Computed values

When the etch step (*O)SiF3 + FNO(g) → *ONO + SiF4(g) (FNO breaking the last Si-O back bond; once the site has reacted with 1 HF) on hydroxylated (0001) surface of α-quartz SiO2 with 9.7 geminal Si-OH groups per nm² (1.44 nm² cell) is calculated with HSE06-D3(BJ)//r²SCAN+rVV10 with a ωB97M-V cluster correction (remark: r2SCAN+rVV10 missed its lab check on barriers; a lower path may exist), the barrier from an intermediate, ΔE_a is 1.19 eV, the barrier height relative to the separated reactants is 0.96 eV, the E(TS) − E(adsorbed products) is 1.04 eV and the overall E_a (max. rise from any state to a later one, incl. desorption) is 1.19 eV.
We ran RPBE//r²SCAN+rVV10 on the reaction N-SiCl3* + NH2 → N-SiCl2(NH2)* + Cl (ligand's substitution by a radical; following N-H* + SiCl4 → N-SiCl3* + HCl; the grafted Si is bonded to one NH of the surface) on (0001) surface of β-Si3N4 covered by 6.0 NH2 and 6.0 NH per nm² (1.50 nm² cell) (remark: not checked against measurements) and found that its activation energy from the start of the reaction path is 0.56 eV, its transition state energy with respect to the isolated reactants is 0.50 eV, its reverse activation barrier measured from the adsorbed final state is 1.60 eV and its effective energy barrier including the desorption step (largest climb from any state to any later state) is 1.21 eV.
When the etch step (*Ge)2(*GeF)GeF + Cl2(g) → (*Ge)2GeClF + *GeClF (Cl2 breaking the Ge-Ge dimer bond) on (2×1)-reconstructed Ge(100) surface with each dimer atom capped by a single F (1.28 nm² cell) is calculated with HSE06-D3(BJ)//r²SCAN+rVV10 (remark: r2SCAN+rVV10 missed its lab check on barriers; a lower path may exist; a state is metallic, and so sensitive to the k-mesh; its electronic state is in doubt), the activation energy E_a with respect to the adsorbed reactant state is 1.27 eV, the barrier height relative to the separated reactants is 1.06 eV, the back-reaction barrier is 4.36 eV and the overall activation energy (maximum energy increase from any state to any subsequent state) is 1.27 eV.
When the reaction AsHC(CH3)3* → AsH2* + CH2C(CH3)2(g) (β-hydride elimination; the group's β H atom goes to the As atom that bore the alkyl) at the two atoms of one dimer (Si-AsHC(CH3)3 and Si-H) on H-terminated Si(001)-(2×1) except at the reaction site (2.36 nm² cell) is calculated with HSE06-D3(BJ)//r²SCAN+rVV10 (remark: not checked against measurements; a lower path may exist; a spin crossing wasn't calculated; a structure isn't fully relaxed; the saddle may be that of another motion), the energy barrier is 2.26 eV and the reverse activation barrier measured from the adsorbed final state is 1.30 eV.